DFT results

We ran PBE on SnPb4S4Se (R3m, No. 160) (-0.8% biaxial strain in the (11-20) plane) and found that its E(ε) − E(0) is 1.136 meV/atom and its direction-averaged in-plane stress σip (positive for tension) is -0.802 GPa.